Simulation summary

monoclinic Nb4 Pt1(100) (space group #12), 6.6 Å thin film by DFT (r2SCAN) → surface energy γ 3.39 J/m2
tetragonal Ca1 Cl2 I2 Rb2(100) (space group #139), 5.3 Å thin film by DFT (r2SCAN) → surface energy γ 0.19 J/m2
monoclinic Cr1 F4 Na2(010) (space group #14), 9.4 Å thin film by MACE-MPA-0 (machine-learned potential) → surface energy γ 0.40 J/m2
monoclinic Cd1 Cl4 K2(100) (space group #12), 17.2 Å thin film by DFT (PBEsol) → surface energy γ 0.20 J/m2
orthorhombic Au1 Nb1 Ru1(100) (space group #63), 6.1 Å thin film by DFT (r2SCAN) → surface energy γ 2.11 J/m2
cubic Co1 Ga1 Ge1 Ru1(110) (space group #216), 10.4 Å thin film by DFT (r2SCAN) → surface energy γ 1.17 J/m2
tetragonal Ag1 Cu2 Pt1(110) (space group #123), 3.9 Å thin film by r²SCAN+SOC (remark: doubtful: it includes the strain energy of another functional's geometry) → surface energy γ 1.65 J/m2
tetragonal Al5 Cu4 Rh1(101) (space group #83), 10.9 Å thin film by vdW-DF (remark: doubtful: it includes the strain energy of another functional's geometry) → surface energy γ 1.30 J/m2
tetragonal Lu1 Pb2(100) (space group #139), 7.7 Å thin film by MS0 (remark: doubtful: it includes the strain energy of another functional's geometry) → surface energy γ 0.88 J/m2
Ni3Ge2 (space group R-3m), (0001) surface, 12.2 Å film by hybrid DFT (HSE06) (remark: doubtful: it includes the strain energy of another functional's geometry) → surface energy γ 1.47 J/m2
orthorhombic zinc monoselenide(100) (space group #59), 6.0 Å thin film by PET-OMat-S+D3(BJ) (machine-learned potential) → surface energy γ 0.50 J/m2; vs lab value: ZnSe (F-43m): surface energy 0.6 J/m² ((110) face, fracture energy, fracture experiments)
hexagonal As1 C2 Hf4 Te1(11-20) (space group #187), 5.1 Å thin film by DFT (PBEsol) → surface energy γ 2.15 J/m2
tetragonal Ga2 S4 Sb1(100) (space group #87), 3.6 Å thin film by rMS-RPBEl (remark: doubtful: it includes the strain energy of another functional's geometry) → surface energy γ 0.27 J/m2
Ca2Pd6Sb (space group C2/m), (110) surface, 9.7 Å film by DFT (PBEsol) → surface energy γ 1.30 J/m2
tetragonal ordered Ga₀.₂Al₀.₈N(110) (space group #87), 9.1 Å thin film by PET-OMat-S (machine-learned potential) → surface energy γ 1.82 J/m2
orthorhombic Co1 Ga2(010) (space group #70), 6.5 Å thin film by optPBE-vdW (remark: doubtful: it includes the strain energy of another functional's geometry) → surface energy γ 1.25 J/m2